Computed values

1. LiFeO3 (R-3): PBEsol+DMFT long-time d-shell moment in the paramagnet (maximum over sites) 2.808 μ_B, largest instantaneous d-shell magnetic moment 3.079 μ_B
2. Rh-Co-Cu-Al compound RhCoCuAl₃ (Amm2, No. 38), (010) surface plane, film thickness 4.1 Å: PBEsol+DMFT long-time d-shell moment in the paramagnet (maximum over sites) 0.288 μ_B, largest instantaneous d-shell magnetic moment 1.394 μ_B, mass enhancement factor 1.307
3. titanium trisulfide (P2₁/m, No. 11), Cr_S center (site 3 of 3), sublattice concentration 1/24: PBEsol+DMFT long-time d-shell moment in the paramagnet (maximum over sites) 3.743 μ_B, largest instantaneous d-shell magnetic moment 3.888 μ_B
4. RuFeIr3 (C2/m): PBEsol+DMFT long-time d-shell moment in the paramagnet (maximum over sites) 1.324 μ_B, largest instantaneous d-shell magnetic moment 2.216 μ_B, mass enhancement factor 1.806
5. cobalt(II) fluorosulfate (P-3, No. 147), V_F[0] center, 33-atom supercell: PBEsol+DMFT long-time d-shell moment in the paramagnet (maximum over sites) 2.852 μ_B, largest instantaneous d-shell magnetic moment 2.881 μ_B
6. rutile vanadium dioxide (P4₂/mnm, No. 136): PBEsol+DMFT long-time d-shell moment in the paramagnet (maximum over sites) 0.643 μ_B, largest instantaneous d-shell magnetic moment 1.574 μ_B, mass enhancement factor 1.991
7. CoGeTe (Pbca), neutral Co vacancy, 24-atom cell: PBEsol+DMFT long-time d-shell moment in the paramagnet (maximum over sites) 0.082 μ_B, largest instantaneous d-shell magnetic moment 1.282 μ_B
8. titanium tungsten cobalt germanide Ti₂WCo₃Ge₃ (Amm2, No. 38): PBEsol+DMFT long-time d-shell moment in the paramagnet (maximum over sites) 0.290 μ_B, largest instantaneous d-shell magnetic moment 1.613 μ_B, mass enhancement factor 1.375
9. tantalum vanadium carbide Ta₂V₂C₃ (C2/m, No. 12), (001) surface plane, film thickness 5.0 Å: PBEsol+DMFT long-time d-shell moment in the paramagnet (maximum over sites) 0.264 μ_B, largest instantaneous d-shell magnetic moment 1.810 μ_B, mass enhancement factor 1.212
10. hafnium zirconium vanadium nitride Hf₃Zr₄VN₈ (R-3m, No. 166), v_N[0] center (next to 3 Hf and 3 Zr), 32-atom supercell: PBEsol+DMFT long-time d-shell moment in the paramagnet (maximum over sites) 1.930 μ_B, largest instantaneous d-shell magnetic moment 2.418 μ_B
11. rutile nickel(II) fluoride, Sb_Ni center, sublattice concentration 1/8: PBEsol+DMFT long-time d-shell moment in the paramagnet (maximum over sites) 1.946 μ_B, largest instantaneous d-shell magnetic moment 1.960 μ_B
12. W-Rh-Al compound WRh₂Al (P4/mmm, No. 123): PBEsol+DMFT long-time d-shell moment in the paramagnet (maximum over sites) 0.023 μ_B, largest instantaneous d-shell magnetic moment 1.197 μ_B, mass enhancement factor 1.054
13. La2NiGaO6 (C2/m): PBEsol+DMFT long-time d-shell moment in the paramagnet (maximum over sites) 0.886 μ_B, largest instantaneous d-shell magnetic moment 1.385 μ_B
14. Co3PtNi2, (001) film, about 10 Å thick: PBEsol+DMFT long-time d-shell moment in the paramagnet (maximum over sites) 1.750 μ_B, largest instantaneous d-shell magnetic moment 1.923 μ_B
15. chromium pentafluoride (C2/c, No. 15): PBEsol+DMFT long-time d-shell moment in the paramagnet (maximum over sites) 1.004 μ_B, largest instantaneous d-shell magnetic moment 1.684 μ_B
16. Ti-Nb-Mn compound Ti₃NbMn₄ (Pmmm, No. 47): PBEsol+DMFT long-time d-shell moment in the paramagnet (maximum over sites) 0.366 μ_B, largest instantaneous d-shell magnetic moment 1.935 μ_B